Computed values

When Ca4RhIn (P-1) (spin-orbit: if heavy) is calculated with anisotropic Eliashberg theory in r²SCAN, the superconducting transition temperature from anisotropic Eliashberg theory in r2SCAN, including any correction for spin-orbit coupling is 0.0 K.
We ran anisotropic Eliashberg theory in r²SCAN on orthorhombic Pd2Zn (Pnma) and found that its superconducting transition temperature from anisotropic Eliashberg theory in r2SCAN, including any correction for spin-orbit coupling is 0.0 K.